DFT results

| crystal | space group | system | method | result |
|---|---|---|---|---|
| HfZrTi2O8 | P422, #89 | -4.5% axial strain along [110] at fixed cross-section | SCAN | theoretical band gap 3.4 eV |
| MoCrN | P4/nmm | - | DFT-PBE | volume 11 Å³ per atom |
| BaBi2HfO6 | R32, #155 | - | r2SCAN+rVV10 | hole mass (harmonic mean over directions) 0.498 m_e |
| PbFCl-type SmOCl | - | (110) in-plane biaxial strain of +1.6%, no out-of-plane cell relaxation | DFT-PBEsol | mean distance to the nearest neighbour 2.555 Å; shortest distance from Sm to its first shell of neighbours 2.294 Å; longest distance from Sm to its first shell of neighbours 2.294 Å |